At the PBEsol level, Hf substituting for Zr in ZrIr2In (P4/mmm) (1 in 8) shows a density of states within about 0.4 eV of the Fermi energy of 0.383 states/eV per atom. At the PBEsol level, IrAgCu6 (P4/mmm) shows a density of states within about 0.4 eV of the Fermi energy of 0.624 states/eV per atom. At the PBEsol level, the W_{Ti} defect (site 1 of 2) in gamma-Ti3O5 (4.17% W-doped) shows a density of states within about 0.4 eV of the Fermi energy of 0.632 states/eV per atom. At the SevenNet-l3i5 (machine-learned potential) level, Mg4TeS3O16 (P-43m, cubic) shows a formation energy of -1.8 eV/atom. According to r2SCAN, the (110) face of AgHS (Ama2, orthorhombic) (8.6 Å thick film) has a surface energy σ of 0.2 J/m2. According to rVV10, the P_{Se} defect (site 3 of 3) in Zr2TiSe3Te3 (P3m1, trigonal) (1 of 12 replaced) has a substitution energy of 1.4 eV. At the MS0 level, the Se_{S} defect in a sheet of ZrS2 (2.08% Se-doped) shows an IP of 6.8 eV. According to r²SCAN+D3(BJ), TaNb2WS8 (Pmm2) has a density of states within about 0.4 eV of the Fermi energy of 0.500 states/eV per atom.